Simulation summary

formula	space group	system	theory	volume [Å³/atom]
B<sub>4</sub>P<sub>3</sub>As	I-42m	under uniaxial strain of -1% in the [001] direction	PET-OMat-S (machine-learned potential)	12
Hg<sub>2</sub>Zn<sub>2</sub>SeTe<sub>3</sub>	P3m1	-	DFT-PBEsol	30